* Pr3Si2S8I [C2/c]: DFT (r2SCAN) minimum silicon–sulfur bond distance d_min 2.11 Å, minimum praseodymium–sulfur bond distance d_min 2.92 Å, minimum praseodymium–iodine bond distance d_min 3.29 Å
* RuKCs2F6 [Fm-3m]: DFT (r2SCAN) minimum ruthenium–fluorine bond distance d_min 2.01 Å, minimum potassium–fluorine bond distance d_min 2.54 Å, minimum cesium–fluorine bond distance d_min 3.23 Å
* YNb4S8 [P63/mmc]: DFT (r2SCAN) minimum niobium–sulfur bond distance d_min 2.45 Å, minimum yttrium–sulfur bond distance d_min 2.72 Å
* Na3Cr2ZrSe6 [C2/m]: DFT (r2SCAN) minimum chromium–selenium bond distance d_min 2.60 Å, minimum zirconium–selenium bond distance d_min 2.68 Å, minimum sodium–selenium bond distance d_min 2.92 Å
* BiGa2As [P-4m2]: r²SCAN+rVV10 minimum gallium–arsenic bond distance d_min 2.51 Å, minimum gallium–bismuth bond distance d_min 2.68 Å
* MoKF6 [Immm]: r²SCAN+U minimum molybdenum–fluorine bond distance d_min 1.88 Å, minimum potassium–fluorine bond distance d_min 2.61 Å
* RaSrO4 [C2/m]: DFT (r2SCAN) closest O–O contact distance 1.48 Å, minimum strontium–oxygen bond distance d_min 2.44 Å, minimum radium–oxygen bond distance d_min 2.74 Å
* InRu2Si [P4/mmm]: DFT (r2SCAN) minimum ruthenium–silicon bond distance d_min 2.52 Å, minimum ruthenium–indium bond distance d_min 2.81 Å
* Gd2Ba3O5Br2 [I4/mmm]: DFT (r2SCAN) minimum gadolinium–oxygen bond distance d_min 2.16 Å, minimum barium–oxygen bond distance d_min 2.76 Å, minimum gadolinium–bromine bond distance d_min 3.17 Å
* Y2Au3Ga5 [Cmc21]: DFT (r2SCAN) minimum gold–gallium bond distance d_min 2.56 Å, minimum yttrium–gold bond distance d_min 2.93 Å, minimum yttrium–gallium bond distance d_min 3.01 Å
* CaKAsCl6 [P312]: r²SCAN+rVV10 minimum arsenic–chlorine bond distance d_min 2.51 Å, minimum calcium–chlorine bond distance d_min 2.72 Å, minimum potassium–chlorine bond distance d_min 3.09 Å
* Rh3Ba2O8 [C2/m]: DFT (r2SCAN) minimum rhodium–oxygen bond distance d_min 1.97 Å, minimum barium–oxygen bond distance d_min 2.53 Å